crystal	case	functional	remark	binding energy E_b of the oxygen 1s level with respect to the vacuum level of the surface without adsorbates (calibrated to one measured line) [eV]	O 1s binding energy shift relative to the substrate peak [eV]
bare monoclinic HfO2(-111)	O atom (bonded to C and Si, and to Hf of the surface; one of 3 alike) of intact adsorbed Si(OEt)4, coverage 0.76 per nm²	PBEsol ΔSCF on r2SCAN+rVV10 geometries	its lab check passed, but had no case like this	537.89	2.24
amorphous InGaZnO₄ surface with OH at an areal density of 6.9 nm⁻²	O atom (in C4H13N2OSn; bonded to H and Sn; donating an H bond to O) of the adsorbed product of the step O-Sn(NMe2)3* + H2O → O-Sn(NMe2)2(OH)* + HNMe2 (earlier: Sn(NMe2)4 binds at O-H and loses NMe2 as HNMe2), 0.86 nm⁻² coverage	HSE06 ΔSCF on r2SCAN+rVV10 geometries	its lab check passed, but had no case like this; one small patch, and a learned potential made the glass; the surface is metastable, as it has a lower form; the product may have lower forms	535.32	0.78